First-principles data

Calculations on Co6Pt2FeNi [No. 38] with EAM (force field) yield a minimum optical phonon frequency ω_min at the Γ point (imaginary modes negative) of 40.56 cm^-1.
Calculations on Cd3Sn3Se5Te [No. 12] with DFT (r2SCAN) yield a formation energy of -0.48 eV/atom.
With PET-MAD-S 1.6 (machine-learned potential), we obtain for RuCu3Al3 [R3m] (-1% uniaxial strain along [11-20]) an average volume per atom of 13.4 A^3/atom.
Calculations on FeSnPb [No. 46] (spins alternating (100) planes) with DFT (r2SCAN) yield a magnetization M of 0.00 μ_B/atom.
With GFN1-xTB (tight binding), we obtain for PbGe2Si5 [No. 25] (+2.4% uniaxial strain along [001]) a ΔE vs. the undeformed cell of 2.059 meV atom⁻¹ and a uniaxial stress σ (positive in tension) of 0.417 GPa.
Calculations on W4Se6TeS [P1] with mBEEF yield a calculated band gap E_g of 0.00 eV.
Calculations on GeC [No. 160] with DFT (LDA) yield a calculated band gap E_g of 2.08 eV.
With GLLB-SC, we obtain for CTe2 [No. 60] (at 1 GPa) (remark: doubtful) an electron band mass of 0.56 m₀.